Hf3ZrN2 (Amm2), +2.4% uniaxial strain along [001] by LDA → electronic density of states near the Fermi level (within about 0.2 eV) 0.449 states/eV per atom
AsFe6Sn (P-6m2, no. 187), -3% biaxial strain in the (0001) plane by SCAN → electronic density of states near the Fermi level (within about 0.2 eV) 0.521 states/eV per atom, spin polarization near the Fermi level -23.95 %, maximum site-projected spin moment 2.640 Bohr magnetons